{"formula": "Nb2Mn3Rh", "sg": "P63/mmc, hexagonal", "case": "Nb(Rh)× defect, 36-atom cell", "xc": "DFT-r2SCAN", "DOS near E_F (about ±0.4 eV) [states/eV per atom]": 1.065}
{"formula": "In3GeO6", "sg": "Cmc21", "xc": "DFT-HSE06", "DOS near E_F (about ±0.4 eV) [states/eV per atom]": 0.092}
{"formula": "PtPd4Ni4", "sg": "I4/mmm, tetragonal", "case": "Fe(Ni) defect, 1 in 12", "xc": "r2SCAN+rVV10", "DOS near E_F (about ±0.4 eV) [states/eV per atom]": 0.947, "spin polarization around the Fermi energy [%]": -69.20, "total spin magnetic moment of the cell [μ_B]": 18.58, "maximum local spin moment [μ_B]": 3.453}
{"formula": "Fe3Co2Pt3Ni4", "sg": "Pmm2, orthorhombic", "xc": "DFT-r2SCAN", "DOS near E_F (about ±0.4 eV) [states/eV per atom]": 0.502, "spin polarization around the Fermi energy [%]": -42.41, "maximum local spin moment [μ_B]": 3.369}
{"formula": "HfPd12In3", "sg": "P4/mmm, tetragonal", "case": "Ag(Pd) defect (site 2 of 5), 1 in 24", "xc": "DFT-PBEsol", "DOS near E_F (about ±0.4 eV) [states/eV per atom]": 0.601}
{"formula": "Nb2CSe2", "case": "sheet", "xc": "DFT-r2SCAN", "DOS near E_F (about ±0.4 eV) [states/eV per atom]": 0.233}
{"formula": "La2ZnGa2", "sg": "C2/m, monoclinic", "xc": "DFT-PBEsol", "DOS near E_F (about ±0.4 eV) [states/eV per atom]": 0.710}
{"formula": "WCo5Pt6", "sg": "Cmmm, orthorhombic", "xc": "DFT-r2SCAN", "DOS near E_F (about ±0.4 eV) [states/eV per atom]": 0.695, "spin polarization around the Fermi energy [%]": -39.47, "maximum local spin moment [μ_B]": 2.201}
{"formula": "Ti3SiN2", "sg": "P63/mmc, hexagonal", "case": "O(i)× defect, 48-atom cell", "xc": "DFT-r2SCAN", "DOS near E_F (about ±0.4 eV) [states/eV per atom]": 0.372}
{"formula": "Cu2ZnSnSe2Te2", "sg": "Fmm2, orthorhombic", "case": "Cd(Cu) defect, 1 in 8", "xc": "DFT (LDA)", "DOS near E_F (about ±0.4 eV) [states/eV per atom]": 0.213}
{"formula": "HfZr2NbN4", "sg": "R-3m, rhombohedral", "case": "C(N) defect (next to 3 Hf and 3 Zr), 25% C", "xc": "rVV10", "DOS near E_F (about ±0.4 eV) [states/eV per atom]": 0.322}
{"formula": "Rh2Pt7", "sg": "P-31m", "xc": "AM05", "DOS near E_F (about ±0.4 eV) [states/eV per atom]": 1.600}
{"formula": "PuPt2", "sg": "Fd-3m", "xc": "PBEsol+D3(BJ)-ATM", "DOS near E_F (about ±0.4 eV) [states/eV per atom]": 2.223, "spin polarization around the Fermi energy [%]": 79.71, "maximum local spin moment [μ_B]": 4.968}
{"formula": "Sc2TaRh9", "sg": "P4/mmm", "xc": "BEEF-vdW", "DOS near E_F (about ±0.4 eV) [states/eV per atom]": 0.905}
{"formula": "FeIr3", "sg": "Pm-3m, cubic", "xc": "DFT-r2SCAN", "DOS near E_F (about ±0.4 eV) [states/eV per atom]": 0.873, "spin polarization around the Fermi energy [%]": 23.97, "maximum local spin moment [μ_B]": 3.275}
{"formula": "Zr3NbCu2", "sg": "P4/mmm, tetragonal", "xc": "DFT-r2SCAN", "DOS near E_F (about ±0.4 eV) [states/eV per atom]": 1.117}
{"formula": "Hf7TiC8", "sg": "C2/m, monoclinic", "xc": "DFT-HSE06", "DOS near E_F (about ±0.4 eV) [states/eV per atom]": 0.100}
{"formula": "MoAl4", "sg": "Cm", "case": "Fe substituting for Al (site 2 of 7), 1 in 24", "xc": "DFT-r2SCAN", "DOS near E_F (about ±0.4 eV) [states/eV per atom]": 0.330, "spin polarization around the Fermi energy [%]": 10.43, "total spin magnetic moment of the cell [μ_B]": 3.512, "maximum local spin moment [μ_B]": 3.060}
{"formula": "ZrCuGa", "sg": "F-43m, cubic", "xc": "OFR2", "DOS near E_F (about ±0.4 eV) [states/eV per atom]": 0.211}
{"formula": "Nb3B2", "sg": "P4/mbm, tetragonal", "case": "Br(B) defect, 1 in 12", "xc": "rev-vdW-DF2", "DOS near E_F (about ±0.4 eV) [states/eV per atom]": 0.338}
{"formula": "Ta2Co", "sg": "I4/mcm, tetragonal", "case": "W(Ta) defect, 1 in 16", "xc": "DFT (LDA)", "DOS near E_F (about ±0.4 eV) [states/eV per atom]": 0.928}
{"formula": "Sc3Rh2Al", "sg": "P4/mmm", "case": "neutral Rh vacancy, 24-atom cell", "xc": "TASK", "DOS near E_F (about ±0.4 eV) [states/eV per atom]": 0.496}
{"formula": "Ca3Al4Sn2", "sg": "P31m, trigonal", "xc": "MS-PBEl", "DOS near E_F (about ±0.4 eV) [states/eV per atom]": 0.325}
{"formula": "Zr2Ni12Si7", "sg": "P-3", "case": "Ga substituting for Si (6-fold site), 1 in 14", "xc": "r2SCAN+rVV10", "remark": "doubtful: the average over energy may be far from the value at the Fermi level itself, and can even change the other way", "DOS near E_F (about ±0.4 eV) [states/eV per atom]": 0.493}
{"formula": "FeCoP4", "sg": "P2/m", "case": "neutral Fe vacancy, 24-atom cell", "xc": "DFT-r2SCAN", "DOS near E_F (about ±0.4 eV) [states/eV per atom]": 0.187, "spin polarization around the Fermi energy [%]": 15.59, "total spin magnetic moment of the cell [μ_B]": 1.03, "maximum local spin moment [μ_B]": 0.454}
{"formula": "Y2Pt3CuGe4", "sg": "C222", "case": "Ni substituting for Pt (4-fold site), 1 in 9", "xc": "r2SCAN+rVV10", "DOS near E_F (about ±0.4 eV) [states/eV per atom]": 0.401}
{"formula": "NpP", "sg": "Pm-3m, cubic", "xc": "DFT-HSE06", "DOS near E_F (about ±0.4 eV) [states/eV per atom]": 0.655, "spin polarization around the Fermi energy [%]": 76.28, "maximum local spin moment [μ_B]": 3.540, "experimental value": "NpP (NaCl type, Fm-3m): ordered moment = 1.8 μB (for Np, smaller of two moments in 3+3- structure)"}
{"formula": "L10 FePt", "sg": "P4/mmm", "case": "Ga substituting for Fe, 1 in 16", "xc": "DFT-PBEsol", "DOS near E_F (about ±0.4 eV) [states/eV per atom]": 0.748, "spin polarization around the Fermi energy [%]": -35.51, "maximum local spin moment [μ_B]": 2.960}
{"formula": "Ti5Se4", "sg": "I4/m", "case": "Bi substituting for Ti (7-fold site), 10% Bi", "xc": "DFT-PBEsol", "DOS near E_F (about ±0.4 eV) [states/eV per atom]": 0.713}
{"formula": "TiMo2", "sg": "I4/mmm", "xc": "N12", "DOS near E_F (about ±0.4 eV) [states/eV per atom]": 0.902}
{"formula": "ScCrO4", "sg": "I41/amd, tetragonal", "xc": "DFT-r2SCAN", "DOS near E_F (about ±0.4 eV) [states/eV per atom]": 0.313, "spin polarization around the Fermi energy [%]": 99.57, "maximum local spin moment [μ_B]": 0.867}
{"formula": "Sc5Ge3", "sg": "Fmmm", "case": "neutral Ge vacancy (9-fold site), 32-atom cell", "xc": "DFT (LDA)", "DOS near E_F (about ±0.4 eV) [states/eV per atom]": 1.154}